| crystal | theory | total energy change from the initial state [eV] |
|---|---|---|
| Si: silicon with 1 Li and 1 H added, and 1 Si removed, in charge state −2, structure 6e6780 | PBEsol | -0.02 |